DFT results

Formula  Space group  Case  Method  Remark  Substitution energy [eV]
hexagonal Zr5Ge4  #193  Nb_Zr defect (8-fold site), 1 out of 20  HSE06 hybrid DFT  -  0.2
monoclinic Ba4GeTeI2  #10  Sb_Ge defect, 1 out of 4  DFT (PBEsol)  -  -1.6
orthorhombic SrCuO2  -  Hf_Cu defect, 1 out of 8  PET-OMat-S (machine-learned potential)  -  -5.6
trigonal Pd2Ge  #157  Li_Pd defect (11-fold site), 1 out of 18  optPBE-vdW  doubtful: it includes the strain energy of another functional's geometry  -0.4
Ca2Al2O5  Ima2  Ga substituting for Al (6-fold site), 1 in 8  r2SCAN meta-GGA  -  3.1
chalcopyrite ZnGeAs2  -  Ti_Zn defect, 1 out of 8  r2SCAN+rVV10  -  0.5
tetragonal CuBS2  #122  In_Cu defect, 1 out of 10  r2SCAN+D3(BJ)  -  3.5
laitakarite (Bi4Se3)  -  W_Bi defect (3-fold site), 1 out of 16  HSE06 hybrid DFT  doubtful: it includes the strain energy of another functional's geometry  4.0
PdNb2Te6  -  Ir_Nb defect in a sheet, 1 out of 6  r2SCAN meta-GGA  -  1.9
rhombohedral CdB2GeO6  #148  Sb_Cd defect, 1 out of 4  DFT (PBEsol)  -  2.9
trigonal In2Ga4As3Sb3  #157  S_As defect, 1 out of 9  optB88-vdW  doubtful: it includes the strain energy of another functional's geometry  -0.4
stannite Cu2HgSnSe4  I-42m  V substituting for Sn, 1 in 5  rMS-RPBEl  doubtful: it includes the strain energy of another functional's geometry  -0.4
orthorhombic Cu2GeSe3  Imm2  Cd substituting for Ge, 1 in 5  r2SCAN meta-GGA  -  -0.6
tetragonal ordered TiPdNiIn0.5Al0.5  #115  Li_Pd defect, 1 out of 8  r2SCAN+rVV10  -  1.1
orthorhombic ordered Ga0.75Al0.25P0.25As0.75  #25  Si_Al defect, 1 out of 4  r2SCAN+SOC  -  2.3
HfPt2S3Se3  -  As_S defect (site 2 of 3) in a sheet, 1 out of 9  HSE06 hybrid DFT  doubtful: it includes the strain energy of another functional's geometry  0.7
tetragonal HfSe  #109  Pb_Hf defect, 1 out of 18  r2SCAN meta-GGA  -  3.7
L12 AuCu3  Pm-3m  Pb substituting for Au, 1 in 8  GAM  doubtful: it includes the strain energy of another functional's geometry  0.8
tetragonal ordered MgSn0.5Si0.5As2  #82  Ca_Mg defect (site 2 of 2), 1 out of 10  HSE06 hybrid DFT  -  -0.4
Ca2Pt4ZnSi3  P-4m2  Ag substituting for Pt (site 2 of 3), 1 in 16  SOGGA  doubtful: it includes the strain energy of another functional's geometry  1.5
tetragonal MgTiPt6  #123  Nb_Ti defect, 1 out of 4  SOGGA  -  0.6
YPd6Sb4  P-6m2  P substituting for Sb (6-fold site), 1 in 12  HSE06 hybrid DFT  -  0.0
SrCa2YPt  P2/m  K substituting for Sr, 1 in 6  PET-OMat-S (machine-learned potential)  -  0.4
triclinic ordered In0.8Ga0.2P0.4As0.6  #1  Sn_P defect (next to 1 Ga and 3 In), 1 out of 6  DFT (PBEsol)  doubtful  1.4